Nb6 cluster on Ag(111), energetically best arrangement flat on the substrate by r2SCAN+rVV10 → shortest Nb-Nb bond length in the cluster 2.28 Å, shortest distance to a surface Ag atom 2.77 Å, cluster charge by Bader (QTAIM) partitioning 1.75 e, ms of the cluster (Hirshfeld, net) 0.0 μB, cluster–substrate binding energy excluding the relaxation of the detached cluster (positive = bound) 10.25 eV
cluster of 3 niobium atoms on the bare (001) face of C54 TiSi2, lowest-energy structure found, surface reactions included by r2SCAN+rVV10 (remark: may include a change of the surface itself; it reacts with the surface, and a lower structure may well be missing; the thin slab distorts; the surface is metastable, as it has a lower form) → shortest Nb-Nb bond length in the cluster 3.31 Å, shortest distance to a surface Si atom 2.41 Å, cluster charge by Bader (QTAIM) partitioning 1.82 e, ms of the cluster (Hirshfeld, net) 0.0 μB, cluster–substrate binding energy excluding the relaxation of the detached cluster (positive = bound) 18.89 eV
Nb5 cluster adsorbed on clean GaAs(110), most stable isomer not lying flat on the surface by r2SCAN+rVV10 (remark: an atom lies within the surface) → shortest Nb-Nb bond length in the cluster 2.64 Å, shortest distance to a surface As atom 2.48 Å, cluster charge by Bader (QTAIM) partitioning 3.28 e, ms of the cluster (Hirshfeld, net) 0.4 μB, cluster–substrate binding energy excluding the relaxation of the detached cluster (positive = bound) 12.52 eV